First-principles data

Task: estimate the LDA result for AgBiP2S6 (monolayer, CuInP2S6-type) (P up, relaxed from a polar starting geometry) (remark: not checked against measurements).
Answer: absolute VBM position (referenced to the vacuum above) -6.159 eV and energy of the conduction band bottom with the top-side vacuum level set to zero -4.177 eV

Task: estimate the rev-vdW-DF2 result for Nb on Mo's site beside C on S's site in free-standing monolayer 2H-MoS2 (remark: not checked against measurements).
Answer: formation energy when neutral (from bcc Nb, graphite, bcc Mo and α-S) 3.50 eV

Q: What does r2SCAN give for a Ta atom occupying an Al lattice site in cubic aluminium arsenide (charge state +2)?
A: The off-center displacement of Ta is 0.01 angstrom.

Task: estimate the LAK on r2SCAN geometries result for an O atom (bonded to 1 Ga and 3 Zn at 1.91 to 2.05 Å) in amorphous Ga-Zn oxide (Ga:Zn = 1:2) (defect-free, quenched sample 7) (remark: such values missed their lab check; a learned potential made the glass).
Answer: NQCC C_Q for ¹⁷O -1.10 MHz

Q: What does HSE06 give for an Ir atom occupying a Si lattice site in beta-trisilicon tetranitride (charge -2, spin 1/2, about C1 symmetry, nucleus: Si with 4 N at 1.66 to 1.78 Å, 2.78 Å from the atom with the most spin) (remark: the ground state is unsure; the isotropic part lacks core polarization)?
A: The ²⁹Si HFC Axx (principal value of smallest magnitude) is 5.42 MHz, the intermediate-magnitude principal value of the ²⁹Si hyperfine tensor is 10.3 MHz and the largest-magnitude principal component of A(²⁹Si) is 10.9 MHz.

Q: What does PBE0-D3(BJ)//ωB97X-D3(BJ) give for the product complex for the gas-phase ligand-exchange reaction WBr5 + Al(C2H5)3 → W(C2H5)Br4 + Al(C2H5)2Br (doublet state) (remark: not checked against measurements; strong spin-orbit coupling is left out)?
A: The enthalpy minus the summed enthalpies of the isolated reactants, all at 298 K is -167.0 kJ/mol.

Q: What does rev-vdW-DF2 give for an ordered monolayer of the thiol C6HF5S (R-SH → RS* + H*, R = pentafluorophenyl, H* on a surface anion) on uncoated rutile-phase SnO2(110) (1-molecule cell, 2.33 molecules/nm²) (remark: this kind of calculation missed its lab check; sensitive to the slab's thickness; such tilts were far too large)?
A: The tail tilt angle θ from the surface normal is 54 deg.

Task: estimate the r2SCAN+rVV10 result for the reaction Ge-Se + H2O → Ge-OH + H-Se of one molecule with one Ge-Se bond in non-crystalline GeSe2 (at the top of the reaction barrier for one typical 2.39 Å bond, first shell of attacked Ge: 4 Se, of departing Se: 2 Ge, starting angle at Se 78°) (remark: a learned potential made the glass; the highest of 2 saddles).
Answer: imaginary frequency ωi of the unstable mode in an otherwise rigid glass 80 1/cm, distance of the departing selenium atom from the attacked germanium atom 3.18 angstrom, internuclear distance r between the attacked germanium and the oxygen of the attacking molecule 2.06 angstrom, d(O_molecule–H_transferred) 1.03 angstrom and distance between the leaving Se and the transferred H 2.04 angstrom